Computed values

LiSr(CO3)F in P-6 was studied in r²SCAN, where its largest coupling of a longitudinal thickness vibration equals 16.9 % and its largest longitudinal piezoelectric stress coefficient equals 1.38 C/m².